First-principles data

a V_Si-3H complex near the Si₃N₄/Si(001) interface (distance from interface 1 into the Si: 1.2 Å) was studied in HSE06 hybrid DFT (remark: one site in one model; this method missed its lab check), where its isotropic 29Si hyperfine splitting constant of the atom bearing the most spin density, in the 0 charge state equals -220.2 MHz.
an interstitial N defect in the near-interface region of model 2 of the SiO₂/Si(001) stack (1.3 Å deep in the Si from interface 1, bonds to 3 Si at charge +1 vs. 3 Si at charge -1) was studied in HSE06 hybrid DFT (remark: one site in one model; the defect moves or rebonds away from this site; this method missed its lab check), where its isotropic 29Si hyperfine splitting constant of the atom bearing the most spin density, in the 0 charge state equals -115.1 MHz.
Within HSE06 hybrid DFT, a C vacancy near the nitrided SiO₂/4H-SiC interfaces on both polar faces (3.8 Å into the 4H-SiC from interface 1, the Si face, (0001), of 4H-SiC against nitrided SiO2, at a site bonded to 4 Si) (remark: one site in one model; this method missed its lab check) is found to have an isotropic 29Si hyperfine splitting constant of the atom bearing the most spin density, in the +1 charge state of -225.1 MHz.
an O vacancy near the interface between monoclinic ZrO₂(001) and amorphous SiO₂, ZrO₂ on top (site in the amorphous SiO₂ film, 0.6 Å off interface 2, bonds to 1 silicon and 1 zirconium) was studied in HSE06 hybrid DFT (remark: one site in one model; this method missed its lab check), where its isotropic 29Si hyperfine splitting constant of the atom bearing the most spin density, in the +1 charge state equals -946.4 MHz.